First-principles data

r2SCAN+rVV10 gives ordered Mg0.75Zn0.25Te (No. 215) a formation energy of -0.89 eV/atom.